DFT results

formula  space group  case  theory  mean NN distance [Å]  slab thickness between the outermost nuclei [Å]  minimum distance between any two atoms [Å]
orthorhombic TlHgCl3 (thallium mercury chloride)  Pnma, no. 62  (010) slab, 4.3 Å slab  DFT-PBEsol  2.575  3.157  2.432
orthorhombic Hf-Au compound HfAu5(010) slab  Cmmm, no. 65  6.0 Å slab  DFT-r2SCAN  2.826  3.940  2.817
V3Cu2  I4/mmm  (001) surface, 13.7 Å film  DFT-r2SCAN  2.532  12.56  2.481
L12 PuPd3(111) slab  -  7.0 Å slab  DFT-PBEsol  2.807  4.765  2.794